Calculated properties

crystal  case  method  remark  result
low-density a-InGaZnO₄ (ρ = 5.53 g/cm³)  Ga atom (bonded to 4 O; 3.51 Å from the defect) at interstitial H (charge -1; as a hydroxyl; nearest metals Zn at 2.4 Å, Ga at 2.5 Å, In at 2.5 Å, In at 2.8 Å and Ga at 3.2 Å)  DFT (r2SCAN)  such values missed their lab check; a learned potential made the glass; metals trap two of the electrons, and in HSE06 such forms are almost never as stable as charge +1; includes a lasting rearrangement of the glass  nuclear quadrupole coupling constant C_Q of ⁷¹Ga -10.9 MHz; quadrupole asymmetry parameter η 0.52
a-GaZnO (Ga:Zn = 2:1)  Ga atom (bonded to 4 O; 3.49 Å from the defect) at interstitial H (charge -1; as H on metal; nearest metals Zn at 1.7 Å, Zn at 1.8 Å, Zn at 1.9 Å, Ga at 3.1 Å and Ga at 3.5 Å)  HSE06 on r2SCAN geometries  such values missed their lab check; a learned potential made the glass; usually not the lowest form at this charge; includes a lasting rearrangement of the glass  nuclear quadrupole coupling constant C_Q of ⁷¹Ga 12.8 MHz
amorphous In-Ga-Zn oxide (In:Ga:Zn = 1:2:1)  Ga atom (bonded to 4 O; 3.36 Å from the defect) at an O vacancy (charge 0; the missing O was bonded to 1 In and 2 Ga; nearest metals Ga at 1.4 Å, In at 1.7 Å, Ga at 2.9 Å, Zn at 3.3 Å and Ga at 3.4 Å)  HSE06 on r2SCAN geometries  such values missed their lab check; a learned potential made the glass  nuclear quadrupole coupling constant C_Q of ⁷¹Ga -15.9 MHz
amorphous In-Ga-Zn-O (In:Ga:Zn = 1:3:6)  Ga atom (with a share of the trapped electrons; neighbours O at 1.88, 1.93 and 1.97 Å; nearest metal Zn at 2.97 Å; 1.75 Å from the defect) at an O vacancy (charge 0; the missing O was bonded to 1 In, 1 Ga and 1 Zn; nearest metals Ga at 1.7 Å, In at 1.8 Å, Zn at 2.5 Å, Zn at 3.3 Å and Zn at 3.5 Å)  LAK on r2SCAN geometries  such values missed their lab check; a learned potential made the glass; the sign means little, as η is near 1  nuclear quadrupole coupling constant C_Q of ⁷¹Ga 17.1 MHz; quadrupole asymmetry parameter η 0.96